First-principles data

1. the first intermediate in the aqueous cleavage of the Si-N bond of Si(OH)3-NHSiH3 (a cluster model of silicon nitride) by F⁻ with NH4⁺, 3 further explicit waters, etchant at 1 mol/L, its parts already together, associative path; at this point: adduct: ωB97M-V/SMD//B3LYP-D4 Wiberg bond order (WBO) of the silicon–nitrogen bond to the leaving group 0.74, IAO charge on the central Si atom 1.86 e, partial charge on the leaving nitrogen from intrinsic atomic orbital analysis -1.19 e, Wiberg bond index of the newly formed Si–F bond 0.43
2. amorphous SiO2 with 4.1 OH per nm², bis(ethylcyclopentadienyl)ruthenium adsorbed on a full inhibitor layer of 1,2,4-triazole (bound by triazole + OH* → C2H2N3* + H2O; 3.4 per nm²), 1.45 nm² cell: transition-state theory on HSE06-D3(BJ)//r²SCAN+rVV10 (remark: not checked against measurements; one patch of a glass that a learned potential made; the slab has a lower form; with estimated vibrations) Arrhenius activation energy of molecular desorption at 250 °C 0.71 eV, log10(k_des/s⁻¹) for molecular desorption at 150 °C 9.7, log10(k_des/s⁻¹) for molecular desorption at 250 °C 11.4, log10(k_des/s⁻¹) for molecular desorption at 350 °C 12.5
3. aqueous cleavage of the Ti-N bond of Ti(OH)3-NHTi(OH)3 (a cluster model of the oxidised surface of a nitride of Ti) by two HF, 3 further explicit waters, etchant at 1 mol/L, its parts already together, a path on which the metal first binds the new group: r²SCAN-D4/SMD//B3LYP-D4 (remark: this method missed its lab check; includes the metal's uptake of water; the metal may hold too few waters; forms with a further bridge, which can be much lower, were left out) Gibbs free energy of the reactant complex relative to the separated reactants at 25 °C -38.8 kJ/mol, G(TS1) − G(separated reactants) for Ti–F bond formation with H transfer at 25 °C -34.7 kJ/mol, free-energy difference at 25 °C (first intermediate, with the bond intact and a non-water entering group attached to the metal, minus separated reactants) -72.7 kJ/mol, Gibbs energy of the Ti–F bond-forming transition state (TS2) at 25 °C measured from the reactants at infinite separation -58.5 kJ/mol, ΔG(separated reactants → Int2) at 25 °C, with the bond still intact and a new ligand other than water on the metal -100.0 kJ/mol, product-complex free energy at 25 °C, referenced to the free reactants -140.3 kJ/mol
4. monoclinic polymorph of HfO2 (space group P21/c), clamped to the polar phase's (001) plane at +2% biaxial strain, in its own lowest orientation: LDA (remark: not checked against measurements) shortest pseudocubic lattice parameter 5.072 angstrom, intermediate pseudocubic lattice parameter 5.077 angstrom, largest of the three pseudocubic cell lengths 5.286 angstrom
5. orthorhombic RhSi in Pnma: RPBE (remark: not checked against measurements) dimensionless electron–phonon coupling λ_el-ph 0.312, λ_tr (∥ a) 0.363, transport electron-phonon coupling constant λ_tr along b 0.297, c-axis transport electron–phonon coupling constant 0.351, ω_log 14.3 meV
6. copper–arsenic neutral-atom pair in isolation, lowest electronic state found, head-on collision, by centre-of-mass energy: scalar-relativistic PBE0 (remark: not checked against measurements) distance of closest approach at 1000 eV 0.568 angstrom, distance of closest approach at 3000 eV 0.396 angstrom
7. molecular N2 trapped interstitially in an amorphous In/Ga/Zn oxide, In:Ga:Zn = 1:1:4, at a site beside a void where it rests at charge 0 as an N2 molecule, with N bonded to no metal, and N bonded to Zn at 2.30 Å, Fermi level at the conduction band minimum, against N2 gas: DD-PBE0 (remark: a learned potential made the glass; not checked against measurements; without dispersion; one site in one model) defect formation energy, q = 0 0.96 eV
8. near-interface As dangling bond back-bonded to one Al, one Ga and one In in Al2O3/As-terminated In0.5Ga0.5As(001), 1.0 Å into the In0.5Ga0.5As from interface 2, the lower As-terminated (001) face of In0.5Ga0.5As against Al2O3, total charge 0, reaction: As-H + HF → As-F + H2: RPBE (remark: one path at one site in one model; an end point may not be fully relaxed; the path dips below its start; not checked against measurements) E_IS − [E(neutral passivated site) + E(HF, gas)] 0.52 eV